HgZnO2 in R-3m, bands: hse06, direction: slowest, kelvin: 600, field: 100, length: 50 / ensemble Monte Carlo (on r2SCAN's valleys corrected by HSE06) (remark: with imaginary phonons left out) / maximum drift velocity of electrons at 600 K, in the slowest direction 0.88 10⁷ cm/s / field at which electrons reach 90% of their maximum velocity at 600 K, in the slowest direction 280 kV/cm / fall of the electrons' velocity between the field of its maximum and twice that field at 600 K, in the slowest direction 15 % / drift velocity of electrons at 100 kV/cm and 600 K, in the slowest direction 0.37 10⁷ cm/s / mean energy of electrons at 100 kV/cm and 600 K, in the slowest direction 0.10 eV / mean velocity of electrons over their first 50 nm at 100 kV/cm and 600 K, in the slowest direction 0.36 10⁷ cm/s